Calculated properties

According to ωB97M-V//PBE0-D3(BJ), the gas-phase reaction Sn(SiCl3)Cl3 → SnCl3 + SiCl3 has a bond-breaking enthalpy at 298 K of 253.6 kJ/mol, a Gibbs free energy of reaction at 298 K and 1 bar of 199 kJ/mol, a Gibbs free energy of reaction at 500 K and 1 bar of 159 kJ/mol and a Gibbs free energy of reaction at 700 K and 1 bar of 119 kJ/mol.
According to r2SCAN+rVV10//rev-vdW-DF2, the dissociation of adsorbed CH3C(CH2)O into adsorbed CH3CCH2 and O on Mo(110) (remark: the same calculation in rev-vdW-DF2 missed its lab check) has a reaction barrier measured from the adsorbed reactant of 0.65 eV.
At the LC-ωPBE-D3(BJ)/SMD//B3LYP-D4 with no outer waters level, the aqueous equilibrium [NiCl2(H2O)4] + Cl⁻ ⇌ [NiCl3(H2O)3]⁻ + H2O (remark: the same calculation in ωB97M-V/SMD missed its lab check; the method's mean absolute error on like measurements is 8.8 log units) shows a log K for binding at 25 °C of 3.5.
According to r2SCAN+rVV10, HfO2:La (Pca2₁, 12.5% cation-site substitution, 3.12% of O sites vacant for charge balance) ((111) film, biaxial strain ε = 0%, one quasi-random cation arrangement in a Hf28La4O62 cell) has an effective coordination number (ECN) of La of 7.4, a d_mean(La), bond length of 2.442 Å, an effective coordination number (ECN) of Hf of 6.4, a d_mean(Hf), bond length of 2.124 Å, an effective coordination number (ECN) of O of 3.2 and a d_mean(O), bond length of 2.137 Å.
According to r2SCAN + one-dimensional multiphonon theory with HSE06 coupling, a Ge interstitial defect (Ge_i) in c-silicon (total magnetic moment 0 μB for q = 0 and 1 μB for q = -1) (remark: one charge would lose its carrier to a band; such values missed their lab check badly, and real capture can be far faster) has a direct multiphonon-emission cross section for conduction-band electron capture at room temperature, q = 0 of 3.2e-15 cm².
At the optB88-vdW//rev-vdW-DF2 level, Ti(CH3CH(CH3)O)2 adsorbed on Si-terminated C49-TiSi2(021) (axes a < c < b) (remark: the same calculation in rev-vdW-DF2 missed its lab check; the surface itself rearranges) shows a formation energy w.r.t. Ti(s) + CH4(g) + H2O(g) + H2(g) of -0.13 eV.
At the DD-PBE0 on HSE06 geometries level, Al on Zn's site next to N on O's site in InGaZnO4 (space group P2/m) (Ga and Zn ordered in rows, charge +1, spin 1/2, on the O site with 2 Ga and 2 Zn at a mean 2.03 Å, about Cs symmetry, nucleus: In with 6 O at 2.15 to 2.23 Å, 3.19 Å from the atom with the most spin) (remark: the isotropic part lacks core polarization) shows a ¹¹⁵In isotropic hyperfine constant of -20.0 MHz and an anisotropic ¹¹⁵In hyperfine interaction constant b (A∥ = a + 2b) of -0.40 MHz.
At the r2SCAN + spin-orbit coupling level, ZrCuSiAs (space group #129) (r²SCAN geometry) shows a ballistic conductance per unit area across the (001) plane of 0.141 ×10¹⁵ S/m², a ballistic conductance per unit area across the (100) plane of 0.288 ×10¹⁵ S/m², a ballistic conductance per unit area across the (110) plane of 0.254 ×10¹⁵ S/m², a ballistic conductance per unit area across the (101) plane of 0.276 ×10¹⁵ S/m² and a ballistic conductance per unit area across the (111) plane of 0.249 ×10¹⁵ S/m².
According to PBEsol on HSE06 geometries, interstitial N in beta-Ga2O3 (space group C2/m) (charge +2, spin 1/2, about C1 symmetry) has a sum of Ga atomic spin populations of 0.05 electrons, a sum of N atomic spin populations of 0.56 electrons and a sum of O atomic spin populations of 0.39 electrons.
According to HSE, C on O's site in monoclinic HfO2 (space group P21/c) (on the O site with 3 Hf neighbours at a mean 2.08 Å, net spin 0 μB at charge +4 and 1 μB at charge +3, in a metastable form at charge +3) (remark: it has rearranged away from the named sites; such values missed their lab check) has a ΔE_rel at q = +4, initial geometry q = +3 of 1.48 eV, a Huang–Rhys factor in charge state +4, starting from the geometry of charge state +3 of 35, a 1D effective phonon energy ħΩ, charge +4, +4/+3 CCD of 38 meV, a ΔE_rel at q = +3, initial geometry q = +4 of 1.18 eV, a Huang–Rhys factor in charge state +3, starting from the geometry of charge state +4 of 28 and a 1D effective phonon energy ħΩ, charge +3, +4/+3 CCD of 36 meV.
At the ωB97M-V//ωB97X-D3(BJ) level, the gas-phase dissociative ionization e⁻ + SnCl4(PMe3) → SnCl4⁺ + PMe3 + 2 e⁻ (remark: not checked against measurements) shows a thermodynamic energy threshold E_thr at 0 K of 12.13 eV.
At the ωB97M-V//ωB97X-D3(BJ) level, the gas-phase dissociation In(acac) → In + acac (acac: acetylacetonato) (remark: not checked against measurements) shows a ΔE_diss(0 K) of 3.84 eV.